Task: estimate the DD-RSH-CAM result for chromium at the titanium position (Cr_Ti) in rutile titanium dioxide (remark: this method missed its lab check on levels).
Answer: zero-phonon line (ZPL) for electron capture at q = 0 3.35 eV, Franck–Condon shift for electron capture at charge 0 1.02 eV, average vibrational quantum for electron capture by a centre of charge 0 87 meV, lower limit of the Huang-Rhys parameter for electron capture at q = 0 11.7, classical barrier for nonradiative electron capture in the 0 charge state 1.34 eV and Eem (radiative e⁻ capture, initial charge 0) 2.33 eV

Q: What does DFT (r2SCAN) give for interstitial Al in ScAl (Pm-3m) (Al-Al dumbbell on Al's site, oriented about ⟨-111⟩)?
A: The relaxation volume in a 108-site supercell is 28.8 Å^3 and the Bader charge of the Al interstitial is -0.83 e.

Q: What does transition-state theory on rev-vdW-DF2//r²SCAN+rVV10 give for the reaction Ru(tmm)(CO)3 → Ru(tmm)(CO)2* + CO (Ru(tmm)(CO)3 = tricarbonyl(trimethylenemethane)ruthenium) at a full inhibitor layer of acetic acid (bound by AcOH + OH* → C2H3O2* + H2O; 3.4 per nm²) on amorphous SiO2 surface bearing 4.1 OH groups per nm² (1.45 nm² supercell, gas pressure 10 Pa) (remark: not checked against measurements; from a constrained structure, not a true saddle; one patch of a glass that a learned potential made; the constraint may raise the top; the slab has a lower form; with estimated vibrations)?
A: The log10 of the surface reaction rate constant relative to the adsorbed state, k in s⁻¹, T = 250 °C is -8.7.

Task: estimate the DFT (r2SCAN) result for an In atom (bonded to 6 O; to 5 O without the defect; 2.56 Å from the defect) at interstitial H (charge -1; as a hydroxyl; nearest metals Ga at 2.5 Å, In at 2.6 Å, Zn at 2.8 Å, Zn at 2.9 Å and In at 3.1 Å) in a-InGaZnO4 (remark: such values missed their lab check, which had only other elements; a learned potential made the glass; it may ionize in a larger cell; metals trap two of the electrons, and in HSE06 such forms are almost never as stable as charge +1; the sign means little, as η is near 1).
Answer: ¹¹⁵In quadrupolar coupling constant C_Q -70 MHz and electric field gradient asymmetry parameter 0.97

Task: estimate the DFT-PBEsol result for randomly distributed substitutional Al on Ni sites in Al3Ni2 (P-3m1, No. 164) (Ni-site fraction 15%, overall site fraction 6.0/100).
Answer: minimum interatomic distance r_min for Ni-Ni pairs 2.64 Å, minimum Ni–Al nearest-neighbor distance 2.29 Å and minimum interatomic distance r_min for Al-Al pairs 2.48 Å

Q: What does r²SCAN ΔSCF on r²SCAN+rVV10 geometries give for a surface O atom (bonded to H and 2 Hf, and to Si of the adsorbate; 0.2 Å below the adsorbate-free surface's top heavy atom) beside intact adsorbed trisilylamine on HfO2(-111) (monoclinic, hydroxylated, 2.3 terminal OH nm⁻² + 2.3 bridging OH nm⁻²) (surface coverage 0.76 nm⁻²) (remark: its lab check passed, but had no case like this)?
A: The O 1s BE (vs. E_vac of the adsorbate-free surface, one-point calibration to experiment) is 537.34 eV, the XPS chemical shift of O 1s from the substrate component is 2.13 eV, the initial-state contribution to the O 1s core-level shift relative to the substrate peak is 1.10 eV and the final-state relaxation term in BE(O 1s) − BE(substrate O 1s) is 1.03 eV.

Task: estimate the PBE0-D3(BJ)//ωB97X-D3(BJ) result for the pre-reaction complex of the gas-phase reaction WCl5 + C6H5OH → W(OC6H5)Cl4 + HCl (doublet; second reactant: a molecular model of a phenolic hydroxyl; surface modeled: an oxidised carbon mask, or a resist) (remark: not checked against measurements; strong spin-orbit coupling is left out).
Answer: relative enthalpy ΔH at 298 K (isolated reactants taken as zero) -52.2 kJ/mol

Task: estimate the PBEsol + Boltzmann transport result for Co2YB2 (I4/mmm, No. 139) (remark: the same calculation in r2SCAN missed its lab check).
Answer: electron mean free path λ along a at 295 K, from the ρλ product and the phonon-limited resistivity 12.8 nm, electron mean free path λ along c at 295 K, from the ρλ product and the phonon-limited resistivity 11.5 nm, current-weighted average electronic mean free path in the a direction at 295 K 13.2 nm and current-weighted electron mean free path along the c axis at 295 K 12.3 nm

Task: estimate the DFT-PBEsol result for rs-MgO (16-f.u. supercell, 4 Mg replaced with Be) (single quasirandom supercell, space group P1, (001) film with in-plane lattice fixed to that of NbN) (remark: not checked against measurements; the rock-salt cell is far from its ideal form).
Answer: ΔE_strain relative to the unstrained structure 47.3 meV per formula unit, average biaxial stress (+ tensile, − compressive) 2.1 GPa and externally imposed biaxial lattice strain (tension taken as positive) 4.94 %

Task: estimate the ωB97M-V//ωB97X-D3(BJ) result for the gas-phase fragmentation of precursor ion RhCl2(OH)⁺ to product ion RhCl2⁺ and neutral OH (remark: not checked against measurements; a ground state's spin is unsure).
Answer: ΔE of dissociation at 0 K 2.49 eV

Q: What does harmonic transition-state theory on optB88-vdW//rev-vdW-DF2 give for CH3C(CH2)NCHC(ads) → CH3C(CH)NCHC(ads) + H(ads) on Si-terminated CoSi2(111) (remark: the same calculation in rev-vdW-DF2 missed its lab check on barriers)?
A: The log10(k1/s⁻¹), forward step, T = 200 °C is 11.4, the log10(k1/s⁻¹), forward step, T = 300 °C is 11.7, the log10(k1/s⁻¹), forward step, T = 400 °C is 12.0 and the log10 of the reverse reaction rate per site in s⁻¹ at unit coverages and 300 °C is 7.4.

Q: What does r²SCAN+rVV10 give for a slab model of the antipolar orthorhombic Pbca Hf0.5Zr0.5O2 (011) surface (free-standing, 3 cation layers) (indexed with a = 10.0 Å, b = 5.2 Å, c = 5.1 Å, alternating Hf/Zr layers, no adsorbates) (remark: not checked against measurements; the film left that phase as it relaxed, and what it became depends on the search)?
A: The CN_eff (cation layer 1 from the higher-E_vac side) is 4.9, the CN_eff (cation layer 2 from the higher-E_vac side) is 5.5 and the CN_eff (cation layer 3 from the higher-E_vac side) is 5.0.

Task: estimate the r²SCAN ΔSCF on HSE06 geometries result for the mean line of the regular Si atoms inside the 4H-SiC in a stack of SiO2 on (1-100) 4H-SiC (remark: one small model of the interface).
Answer: Si 2p core-level binding energy referenced to the VBM of 4H-SiC and calibrated against one experimental peak 99.60 eV

Task: estimate the transition-state theory on r²SCAN+rVV10 (no better than guessing on published processes) result for the initial uptake of tricarbonyl(cycloheptatriene)molybdenum after the inhibitor 3-hexyne (100 Pa; a layer with a one-molecule gap in each cell wherever it stays) on bare Mo(110) versus amorphous SiO2 with 4.1 OH per nm² (precursor at 10 Pa) (remark: this method missed its lab check on sticking probabilities; first steps on ideal surfaces, not a film's selectivity; one patch of a glass that a learned potential made; the slab has a lower form; this approach missed its lab check on selectivity; uptake on Mo(110) is rough; uptake on SiO2 may be too low).
Answer: log10 of the ratio of the uptake rate on Mo(110) to that on SiO2 at 150 °C 6.4

Task: estimate the ωB97X-D3(BJ) result for the product complex of the gas-phase ligand exchange MoF6 + Al(CH3)3 → Mo(CH3)F5 + Al(CH3)2F (singlet).
Answer: Al–F separation for the bond created by the reaction 1.82 Å and bond order (Mayer) of the Al–F bond formed on going from reactants to products 0.55

Q: What does HSE06 on r²SCAN geometries give for slip by 1/3[2-1-10] on (0001) in SiC (P63mc) (4H polytype, in the shuffle set, under 3% tensile strain along the plane's normal, counting the work against that constant stress) (remark: not checked against measurements)?
A: The unstable stacking fault energy γ_usf with in-plane relaxation also allowed is 3949 mJ/m².

Q: What does RPBE//rev-vdW-DF2 give for CH2NH(a) → CH2N(a) + H(a) on the Co(0001) facet?
A: The activation energy (Ea) relative to the adsorbed reactant state is 0.78 eV and the apparent activation energy relative to the gas-phase reactant is 0.21 eV.

Task: estimate the DFT (r2SCAN) result for an O atom (bonded to 3 Ga at 1.86 to 1.89 Å) in amorphous In-Ga-Zn-O (In:Ga:Zn = 1:3:2) (quenched sample no. 5, free of defects) (remark: such values missed their lab check; a learned potential made the glass).
Answer: ¹⁷O quadrupolar coupling constant C_Q 6.18 MHz and electric field gradient asymmetry parameter 0.48

Q: What does PBE0-D3(BJ) give for the gas-phase reaction YCp2(NEtMe) → YCp2 + NEtMe?
A: The Y-N bond length to the leaving ligand in the reactant is 2.180 Å, the total Wiberg-Mayer bond order to the leaving ligand is 0.90, the compliance-based force constant of the bond that breaks is 210 N/m, the Bader fragment charge of the leaving ligand before dissociation is -0.68 e and the vertical bond dissociation energy, electronic energy only is 356 kJ/mol.

Task: estimate the ωB97M(2)//PBE0-D3(BJ) result for the gas-phase reaction BMe2(NEtMe) → BMe2(NHMe) + C2H4 (remark: not checked against measurements).
Answer: Δ‡H at 298 K (one step) 343.5 kJ/mol

Task: estimate the transition-state theory on PBE0-D3(BJ) result for the gas-phase reaction Rh(allyl)(cod) + NH3 → Rh(NH2)(cod) + propene (cod: 1,5-cyclooctadiene) (remark: not checked against measurements; the saddle lies below the separated products; the barrier from the reactants' complex may be much higher).
Answer: base-10 logarithm of the per-molecule reaction rate in s⁻¹ at 200 °C and p(co-reactant) = 100 Pa -5.2, base-10 logarithm of the per-molecule reaction rate in s⁻¹ at 300 °C and p(co-reactant) = 100 Pa -4.0 and base-10 logarithm of the per-molecule reaction rate in s⁻¹ at 400 °C and p(co-reactant) = 100 Pa -3.0

Task: estimate the PBE0-D3(BJ)//ωB97X-D3(BJ) result for gaseous SeHMe (name: hydrido(methyl)selenium) (remark: not checked against measurements; the ion is at best metastable).
Answer: adiabatic electron affinity (anion is a weakly bound complex of fragments) -0.45 eV

Q: What does RPBE//rev-vdW-DF2 give for adsorbed BH3 on Mo(110) with preadsorbed (CH3)3CN at 2.9 per nm² (surface cell area 1.75 nm²) (remark: the same calculation in rev-vdW-DF2 missed its lab check on clean surfaces; the clean surface's cell may differ in width)?
A: The ΔE_ads relative to the clean surface (positive = weaker adsorption) is 0.40 eV.

Task: estimate the r²SCAN on HSE06 geometries result for a defect pair of a fluorine interstitial defect and a gold substitutional (F_i–Au_Si) in silicon (charge 0, spin 1, about Cs symmetry, nucleus: Si with 4 Si at 2.35 to 2.37 Å, 3.83 Å from the atom with the most spin, mean of 2 alike) (remark: the ground state is unsure).
Answer: integrated spin magnetization in the atom's Voronoi volume 0.010 electrons

Task: estimate the PBE0-D3(BJ)//ωB97X-D3(BJ) result for the abstraction AlCl3(g) + CH3(g) → AlCl2(g) + CH3Cl(g) (remark: the same calculation in ωB97M-V missed its lab check on activation energies; the saddle lies below the separated products).
Answer: activation enthalpy at 298 K relative to the separated reactants on the doublet surface 101.0 kJ/mol

Q: What does scalar-relativistic r²SCAN give for a pair of neutral Mg and Rb atoms in vacuum (most stable electronic state found within the spin-unrestricted approach)?
A: The excess of α over β electrons at an interatomic distance of 0.2 Å is 1, the excess of α over β electrons at an interatomic distance of 0.25 Å is 1, the excess of α over β electrons at an interatomic distance of 0.3 Å is 1, the excess of α over β electrons at an interatomic distance of 0.35 Å is 1, the excess of α over β electrons at an interatomic distance of 0.4 Å is 1 and the excess of α over β electrons at an interatomic distance of 0.45 Å is 1.

Q: What does PBE0-D3(BJ)/SMD//B3LYP-D4 with 12 explicit outer waters give for the aqueous equilibrium [NbO(O2)(OH)2(H2O)2]⁻ + H2O2 ⇌ [NbO(O2)2(H2O)2]⁻ + 2 H2O (ligand, in any protonation state: peroxide) (remark: not checked against measurements, and ωB97M-V/SMD's mean absolute error on binding constants is 1.8 log units)?
A: The decimal logarithm of the equilibrium constant K at 25 °C is 7.2.

Task: estimate the ωB97X-D3(BJ) result for gaseous In(allyl)Me⁻ (singlet, anion of: (allyl)(methyl)indium) (remark: a structure keeps a stray imaginary mode).
Answer: distance from the In centre to the nearest ligand C atom 2.292 Å, longest centre–ligand distance r_max(In–C) 2.877 Å and C-In-allyl angle 91 degrees

Q: What does ωB97X-D3(BJ) give for gaseous SbH2(SiH3) (name: dihydrido(silyl)antimony)?
A: The Hirshfeld charge on Sb is 0.10 e, the Hirshfeld charge q per single-atom H ligand on the central Sb is -0.05 e and the Hirshfeld charge of the silyl group is -0.01 e.

Task: estimate the a collision-limit estimate on ωB97M-V//PBE0-D3(BJ) result for the gas-phase reaction MoCl5(OtBu) → MoCl5 + OtBu (remark: not checked against measurements; unsure, as CCSD(T) disagrees).
Answer: upper limit of log10 k∞ (k∞ in s⁻¹) at 200 °C 0.5, upper limit of log10 k∞ (k∞ in s⁻¹) at 300 °C 3.9 and upper limit of log10 k∞ (k∞ in s⁻¹) at 400 °C 6.2

Task: estimate the PBEsol (partly with r²SCAN force constants) + T-matrix result for cadmium at the magnesium position (Cd_Mg) in magnesium oxide (zero net charge) (remark: not checked against measurements).
Answer: frequency of resonant phonon scattering 4.1 THz

Q: What does r²SCAN+rVV10 give for scandium-doped ZrO2 in the polar Pca2_1 phase, Sc on 6.25% of cation sites with compensating V_O on 1.56% of O sites (lattice-matched to the polar phase's (001) plane under +1% biaxial strain, own minimum-energy orientation, cation disorder from a single Zr30Sc2O63 SQS) (remark: not checked against measurements)?
A: The relative energy (polar Pca2_1 film = 0) is -5.3 meV per formula unit.